Simulation summary

1. B4 Re1 (P6_3/mmc, no. 194): BLYP elastic stiffness coefficient c33 933 GPa, elastic stiffness coefficient c44 138 GPa, elastic stiffness coefficient c66 210 GPa
2. cubic Na2S: HSEsol elastic stiffness coefficient c33 58.4 GPa, elastic stiffness coefficient c44 19.0 GPa, elastic stiffness coefficient c66 19.0 GPa [experiment: C44 21.3 GPa (antifluorite)]